Computed values

| Compound | Case | Theory | Bader charge of Sc (ground state) [e] | Change in the Bader charge of Sc (from the perfect crystal) [e] |
|---|---|---|---|---|
| cubic Sc2O3 | complex of a substitutional Zr impurity at the Sc site and H at an interstitial site, charge 0, on the Sc site with 6 O at 2.08 to 2.16 Å, atom: Sc with 6 O at 2.07 to 2.22 Å and 1 H at 2.11 Å, 2.1 Å from the defect | r2SCAN | 2.07 | 0.00 |